The ligand transfer F* + Hacac → acac* + HF, which hands acac to a top Zn atom (originally bonded to 5 F) on ZnF2(110) (1.65 nm² cell) was studied in r2SCAN+rVV10 (remark: the product has a lower form), where its bond length of the newly formed O–Zn bond in the product state equals 1.93 angstrom.